intermetallic RuPtNiAl3 (P4mm, #99) by PBEsol => average DOS within approximately ±0.2 eV of the Fermi level 0.293 states/eV per atom, G_VRH 92.37 GPa, VRH Young's modulus 239.7 GPa, elastic tensor component C11 273.4 GPa, elastic tensor component C12 175.7 GPa, elastic tensor component C13 132.7 GPa
intermetallic TaWMo3 (Cm, #8) by PBEsol => average DOS within approximately ±0.2 eV of the Fermi level 0.469 states/eV per atom
iridium palladium silicide (IrPdSi2) (Pmc21, #26), (010) surface plane, 6.1 Å thick film by optB88-vdW => average DOS within approximately ±0.2 eV of the Fermi level 0.295 states/eV per atom
intermetallic Sc2CoIn (P4/mmm, #123) by PBEsol => average DOS within approximately ±0.2 eV of the Fermi level 0.535 states/eV per atom, mean carrier speed at the Fermi energy 3.579 10⁵ m/s, near-E_F spin polarization 1.60 %, largest atomic spin magnetic moment 0.699 Bohr magnetons
intermetallic MgTi2Ir2, (101) slab, thickness: approx. 11 Å, indexing: ordered cell by HSE06 => average DOS within approximately ±0.2 eV of the Fermi level 0.501 states/eV per atom
Zr2Ti2CN3(11-20) surface (R3m, #160), 4.7 Å thick film by r2SCAN => average DOS within approximately ±0.2 eV of the Fermi level 0.367 states/eV per atom
lanthanum copper phosphide (LaCu2P2) (I4/mmm, #139), (100) surface plane, 7.7 Å thick film by HSE06 => average DOS within approximately ±0.2 eV of the Fermi level 0.215 states/eV per atom
strontium magnesium platinum silicide (SrMgPt2Si2) (P-3m1, #164), (11-20) surface plane, 8.5 Å thick film by TM (remark: doubtful) => average DOS within approximately ±0.2 eV of the Fermi level 0.255 states/eV per atom
intermetallic Pd3AuCu(001) surface (C2/c, #15), 8.9 Å thick film by r2SCAN => average DOS within approximately ±0.2 eV of the Fermi level 1.098 states/eV per atom
intermetallic Ni2AgCuIn8(110) surface (P422, #89), 13.9 Å thick film by BEEF-vdW => average DOS within approximately ±0.2 eV of the Fermi level 0.508 states/eV per atom
magnesium lanthanum germanide (Mg6La2Ge3), (10-10) slab, thickness ≈ 7 Å, indices referred to the ordered cell, Sn substituted for the outermost Ge by r2SCAN => average DOS within approximately ±0.2 eV of the Fermi level 0.485 states/eV per atom
intermetallic Ca3Mg4(0001) surface (P63/m, #176), 10.9 Å thick film by HSE06 (remark: doubtful) => average DOS within approximately ±0.2 eV of the Fermi level 0.709 states/eV per atom